{"formula": "initially clean Au(100) after adsorption of 5.9 H atoms per nm²", "case": "removal of one surface atom as Au(g), 1.34 nm² slab cell", "xc": "rev-vdW-DF2//r²SCAN+rVV10", "remark": "not checked against measurements; an upper bound", "E_removal (easiest site found, any ligands from the surface) [eV]": 3.96}
{"formula": "an O vacancy with 2 N in place of 2 O beside it near the interface of Al2O3 on GaN(0001)", "case": "0.8 Å into the amorphous Al2O3 from interface 1, the Ga face, (0001), of GaN against Al2O3", "xc": "HSE06", "remark": "one site in one model; a metastable level; involves a charge at which two N have bonded as N2 or its anion; the defect moves or rebonds away from this site; includes a wider rearrangement of the stack; this method missed its lab check", "(+3/+2) charge transition level above the VBM of GaN [eV]": 1.47, "(+2/+1) charge transition level above the VBM of GaN [eV]": 1.63}
{"formula": "clean molybdenum (110) surface", "case": "ordered monolayer of the sulfonic acid C10H5F17O3S (R-SO3H → RSO3* + ½ H2, R = 1H,1H,2H,2H-perfluorodecyl), 2.38 molecules/nm², 1 per cell", "xc": "optB88-vdW on rev-vdW-DF2 geometries", "remark": "not checked against measurements; noisy by about 0.05 eV", "work function of the unfunctionalized surface [eV]": 4.85}
{"formula": "MgZnO2 (Pmc21) with Ta on 6.25% of the Mg sites (1.3×10²¹ cm⁻³)", "case": "ordered alloy, periodic array of neutral dopants, at the undoped r2SCAN lattice, site symmetry 1, no spin-orbit coupling", "xc": "HSE06 on r²SCAN geometries", "remark": "this method missed its lab check; another form is close in energy, and other methods may prefer it", "a-axis optical mass m*_opt (undoped host, rigid bands, same electron concentration) [m_e]": 0.480, "b-axis optical mass m*_opt (undoped host, rigid bands, same electron concentration) [m_e]": 0.496, "c-axis optical effective mass of the undoped host at the same electron density in the rigid-band approximation [m_e]": 0.488}
{"formula": "platinum", "sg": "Fm-3m, no. 225", "case": "tensile axis ∥ [111], all other σ_ij = 0", "xc": "r²SCAN", "remark": "not checked against measurements; a lower, probably false magnetic state was set aside; sensitive to the electronic smearing; in r2SCAN an instability sets in before the peak", "engineering strain corresponding to the ideal tensile strength [%]": 25}
{"formula": "gallium nitride", "case": "Mo_{i} defect, charge +1, spin 1/2, about C3v symmetry, nucleus: Ga with 4 N at 1.92 to 2.00 Å and 1 Mo at 2.69 Å, 2.69 Å from the atom with the most spin, mean of 3 alike", "xc": "HSE06", "remark": "the isotropic part lacks core polarization", "Fermi contact term for ⁶⁹Ga [MHz]": -1.23, "axial hyperfine coupling constant b of ⁶⁹Ga (with A∥ = a + 2b) [MHz]": -0.69}
{"formula": "aqueous-phase [RuO2(C2H3O2)(OH)(H2O)]", "case": "trigonal bipyramidal, triplet, ligand bound by 1 carboxyl O; ligand, in any protonation state: acetate", "xc": "B3LYP-D4/C-PCM with no outer waters", "highest normal-mode frequency (harmonic) [cm^-1]": 3763}
{"formula": "pristine Ta(110) surface", "case": "reaction NMe2* → MeN=CH2* + H* (ligand's decomposition on a metal; following HNMe2 → NMe2* + H), in-plane supercell area 1.23 nm²", "xc": "r²SCAN+rVV10", "remark": "other bonds change too; the saddle may be that of another motion; the starting surface has a lower form", "reverse reaction barrier [eV]": 3.00}
{"formula": "oxygen interstitial (O_i) in amorphous Ga-Zn oxide with Ga:Zn = 1:2", "case": "at a site where it rests at charge 0 as a peroxide ion, with O bonded to Zn at 1.97 Å, Ga at 2.21 Å, Zn at 2.24 Å, and O bonded to Zn at 1.93 Å, Zn at 2.00 Å, Fermi level at the conduction band minimum, against ½O2", "xc": "HISS", "remark": "a learned potential made the glass; not checked against measurements, and a related check on crystals missed; one site in one model; includes a lasting rearrangement of the glass", "defect formation energy E^f[X^q] for q = -2 [eV]": -2.78}
{"formula": "ZrO2 (polar orthorhombic Pca2₁) doped with Zn on 3.12% of the cation sublattice and charge-balanced by vacancies on 1.56% of O sites", "case": "polar-phase (111) in-plane lattice, ε_∥ = -2%, this phase in its lowest-energy epitaxial orientation, single quasirandom Zr31ZnO63 supercell", "xc": "r²SCAN", "remark": "not checked against measurements", "relative energy with respect to the ferroelectric Pca2_1 film [meV per formula unit]": 0.0}
{"formula": "reaction Al(CH3)2Cl* → Al(CH3)Cl* + CH3* on Al/Ni-terminated NiAl(110) precovered with 3.0 Me-amd per nm²", "case": "1.64 nm² cell, Me-amd: N,N'-dimethylacetamidinate", "xc": "harmonic transition-state theory on optB88-vdW//rev-vdW-DF2", "remark": "the same calculation in rev-vdW-DF2 missed its lab check on clean surfaces' barriers; any barrier to entering the layer is left out; may be too fast, as any rise to the separated fragments isn't counted", "log10 of the unblocked reaction probability per gas-surface encounter at 300 °C (no blocking by the layer)": -9.3}
{"formula": "non-crystalline In-Ga oxide of metal composition In:Ga = 1:2", "case": "Ga atom (bonded to 5 O; 2.41 Å from the defect) at an O vacancy (charge +2; the missing O was bonded to 2 In and 2 Ga; nearest metals In at 2.0 Å, Ga at 2.3 Å, Ga at 2.4 Å, In at 2.5 Å and In at 3.5 Å)", "xc": "r²SCAN", "remark": "not checked against measurements; a learned potential made the glass; without the cell's charged background, about 0.2 eV higher per unit of positive charge; with the core hole its sign may differ", "initial-state gallium 1s core-electron binding energy minus its mean value in the film without defects [eV]": -0.14, "Ga 1s binding energy shift in the initial-state approximation, relative to the same atom without the defect [eV]": 0.18}